First-principles data

crystal; symmetry; case; method; remark; result
NbMnPt2; I4/mmm; -; DFT-HSE06; not the ground state; "DOS within ~0.2 eV of EF 0.356 states/eV per atom; spin polarization P close to the Fermi level -33.43 %; maximum atom-resolved spin moment 4.207 μ_B"
ordered Ba0.5Sr0.5Ag2; Immm; -; r2SCAN+rVV10; -; DOS within ~0.2 eV of EF 0.353 states/eV per atom
Cu2HgSiSe2Te2; Fmm2; -; DFT-PBEsol; -; "DOS within ~0.2 eV of EF 0.070 states/eV per atom; G_Hill 22.96 GPa; Young's modulus (Voigt–Reuss–Hill average) 61.22 GPa; Poisson's ratio (Hill) 0.333; longitudinal wave velocity of the polycrystalline aggregate 3.764 km/s; transverse sound velocity vt of the polycrystalline aggregate 1.883 km/s"
V3Ru; Immm; -; optB88-vdW; -; "DOS within ~0.2 eV of EF 0.678 states/eV per atom; average vF 4.420 10⁵ m/s"
Sc2Sb; P4/nmm; -; r2SCAN+rVV10; -; DOS within ~0.2 eV of EF 0.853 states/eV per atom
Ga3SbN3As; P3m1; -; WC; -; DOS within ~0.2 eV of EF 0.121 states/eV per atom
YPd6Si; P4/mmm; -; HSE12s; -; DOS within ~0.2 eV of EF 0.197 states/eV per atom
Ag3Si; P63/mmc; -; DFT-r2SCAN; -; DOS within ~0.2 eV of EF 0.269 states/eV per atom
rock-salt ZrN; -; -2.4% equibiaxial strain in (111), other strain components zero; r2SCAN-L; -; "DOS within ~0.2 eV of EF 0.321 states/eV per atom; average vF 10.17 10⁵ m/s; E(ε) − E(0) 27.65 meV/atom; mean in-plane normal stress in the tension-positive convention -15.63 GPa"
TaNiGe; P-6m2; -; DFT-PBEsol; -; "DOS within ~0.2 eV of EF 0.668 states/eV per atom; average vF 2.231 10⁵ m/s; G_Hill 85.04 GPa; Young's modulus (Voigt–Reuss–Hill average) 225.2 GPa; elastic constant C11 335.3 GPa; elastic constant C12 170.3 GPa"
CuZnSb; Cmcm; -; optB88-vdW; doubtful; DOS within ~0.2 eV of EF 0.282 states/eV per atom
Sc3InO; Pm-3m; -; DFT-PBEsol; -; "DOS within ~0.2 eV of EF 0.634 states/eV per atom; G_Hill 70.33 GPa; Young's modulus (Voigt–Reuss–Hill average) 173.4 GPa; elastic constant C11 196.5 GPa; elastic constant C12 63.87 GPa; elastic constant C44 73.14 GPa"